First-principles data

Compound, Symmetry, Case, Theory, Remark, Result
RbH2I, Pmmn, on the lattice of CsH2I, rVV10, without LO-TO splitting, highest zone-center phonon 4205 cm⁻¹
nickel monogermanide (NiGe), P4/nmm, "-4.5% (110) biaxial strain, out-of-plane dimension fixed", GGA-PBEsol, -, "density of states within about 0.2 eV of the Fermi level 0.302 states/eV per atom; mean Fermi velocity 5.972 10⁵ m/s; energy relative to the unstrained cell 81.13 meV/atom; mean in-plane stress, positive in tension -25.64 GPa"
ordered In0.6Al0.4P, Imm2, -, r2SCAN+D3(BJ), -, volume 23.2 Å³ per atom
V5Si, Cmmm, -, r²SCAN, -, density of states within about 0.2 eV of the Fermi level 0.839 states/eV per atom